Simulation summary

compound & space group & functional & result \\
\hline
Sc3Ir2CuAl3 & P-62m, #189 & DFT-r2SCAN & size of the Ir NMR quadrupolar coupling CQ 585 MHz; position of the highest-frequency peak in the iridium NQR spectrum 293 MHz \\
MgPd8Au2 & C2/m & DFT-r2SCAN & size of the Au NMR quadrupolar coupling CQ 10.7 MHz; position of the highest-frequency peak in the gold NQR spectrum 5.81 MHz \\
LaNi3PtB & P6/mmm, #191 & DFT-r2SCAN & size of the B NMR quadrupolar coupling CQ 0.339 MHz; position of the highest-frequency peak in the boron NQR spectrum 0.169 MHz \\
Rb3CuHg2F9 & C2/m & r²SCAN+U & size of the Hg NMR quadrupolar coupling CQ 91.9 MHz; position of the highest-frequency peak in the mercury NQR spectrum 46.6 MHz \\
Rb3CuHg2Cl9 & C2/m, #12 & r²SCAN+U+rVV10 & size of the Hg NMR quadrupolar coupling CQ 151 MHz; position of the highest-frequency peak in the mercury NQR spectrum 76.0 MHz \\
Ca2IrC2 & P-3m1, #164 & DFT-r2SCAN & size of the Ir NMR quadrupolar coupling CQ 1321 MHz; position of the highest-frequency peak in the iridium NQR spectrum 660 MHz; principal EFG component Vzz at the C site -4.19 ×10²¹ V/m² \\
Ca2Au2Sn & P4/mbm, #127 & DFT-r2SCAN & size of the Au NMR quadrupolar coupling CQ 366 MHz; position of the highest-frequency peak in the gold NQR spectrum 184 MHz \\
CaIrO3 & Cmcm & DFT-r2SCAN & size of the Ir NMR quadrupolar coupling CQ 118 MHz; position of the highest-frequency peak in the iridium NQR spectrum 64.5 MHz \\